Within LAK + Landauer transport, the Σ11 (77-1)/(-5-57)[1-10] asymmetric tilt grain boundary in fcc Ir (remark: the same calculation in r2SCAN missed its lab check) is found to have a specific resistance of 0.584 fΩ m², a mean electron reflection probability for incidence from the (771̄) grain of 54.0 %, a mean electron reflection probability for incidence from the (5̄5̄7) grain of 52.0 % and an area-normalized Landauer conductance of 0.9069 ×10¹⁵ S/m².